Simulation summary

DFT-r2SCAN gives N_O defect near the interface between amorphous HfO2 and the amorphous InGaZn4O7 beneath it (0.5 Å into the amorphous InGaZn4O7 from interface 1) (remark: one site in one model; the glass itself may hold the carrier; the defect moves or rebonds away from this site; the same calculation in HSE06 missed its lab check) a (+3/-1) charge transition level above the a-InGaZn4O7 VBM of 0.96 eV. TASK predicts that an O vacancy with 2 N in place of 2 O beside it near the interface of amorphous Al2O3 on amorphous InGaZn4O7 (0.1 Å into the amorphous Al2O3 from interface 1) (remark: one site in one model; a metastable level in HSE06; the glass itself may hold the carrier; involves a charge at which two N have bonded as N2 or its anion; the defect moves or rebonds away from this site; includes a wider rearrangement of the stack; the same calculation in HSE06 missed its lab check) has a (+2/+1) charge transition level above the a-InGaZn4O7 VBM of 0.89 eV.